Task: estimate the BLYP result for platinum incorporated on the iron sublattice (Pt(Fe)) in CuAl2-type iron digermanide (site fraction 1/8).
Answer: DOS within ~0.4 eV of E_F 0.535 states/eV per atom, spin polarization near the Fermi level -19.91 %, net μ_spin per cell 7.935 Bohr magnetons and largest atomic spin magnetic moment 1.635 Bohr magnetons

Q: What does PET-OMAD-S+D3(BJ) (machine-learned potential) give for InAlSe3 in R3m?
A: The average volume per atom is 23.8 Å³/atom.

Q: What does rMS-RPBEl give for a neutral aluminum vacancy (V(Al)) in SnAl2O4 in Ama2 (42-atom host supercell)?
A: The net μ_spin per cell is 1 Bohr magnetons and the largest atomic spin magnetic moment is 0.408 Bohr magnetons.

Task: estimate the HSE result for Bi5As3Se12 in Pm.
Answer: average volume per atom 30.0 Å³/atom

Q: What does r²SCAN give for F substituting for O in Y4O in Pm-3m (1 in 8)?
A: The DOS within ~0.4 eV of E_F is 1.170 states/eV per atom.

Task: estimate the r²SCAN result for a neutral O vacancy (site 2 of 4) in Ba2MnAs2O8 in P-1 (26-atom cell).
Answer: calculated width of the largest electronic gap close to E_F 2.206 eV and calculated HOMO-LUMO gap 2.206 eV

Task: estimate the r2SCAN+D3(BJ) result for ZnGaAsS in R3m.
Answer: average volume per atom 20.9 Å³/atom

Q: What does GGA-PBEsol give for the (001) surface of W4AlSe8 in F-43m (d_slab = 15.2 Å)?
A: The electron work function is 4.66 eV.

Task: estimate the GFN1-xTB (tight binding) result for lonsdaleite (carbon) in P6_3/mmc.
Answer: average electron effective mass 0.51 m_e
Experimentally, C (diamond, Fd-3m) has an electron mass of 0.386 m_e (single crystal, conductivity, time-resolved cyclotron resonance).

Task: estimate the HSE result for CdHgZn3Se5 in Cm.
Answer: calculated VBM–CBM gap 1.20 eV

Q: What does r²SCAN give for Sr3Au4Al2 in C2/m?
A: The lattice parameter a is 11.67 Å, the lattice parameter b is 4.597 Å and the cell length c is 9.043 Å.

Task: estimate the r2SCAN-L result for Hf4Ta4Te3Se in I4mm (remark: doubtful: it includes the strain energy of another functional's geometry).
Answer: excess enthalpy over a mechanical mixture of P4/nmm HfTaSe and P4/nmm HfTaTe 0.731 meV/atom

Q: What does r²SCAN give for a (110)-oriented film of MgNbCo2 (film thickness ~11 Å)?
A: The calculated VBM–CBM gap is 0.00 eV.

Task: estimate the HSE result for Mn6B2Si in Immm.
Answer: DOS within ~0.4 eV of E_F 0.575 states/eV per atom

Q: What does HSE give for the (110) surface of TaPtAl in F-43m (d_slab = 14.9 Å)?
A: The calculated VBM–CBM gap is 0.00 eV.

Q: What does r²SCAN give for BaSr3Pd in I4mm?
A: The DOS within ~0.2 eV of E_F is 0.664 states/eV per atom.